Calculated properties

With HSE06, we obtain for CoIrO4 (Cmmm, no. 65) a largest unsigned sphere-projected magnetic moment among cobalt sites of 3.04 μ_B and a largest unsigned sphere-projected magnetic moment among iridium sites of 0.72 μ_B.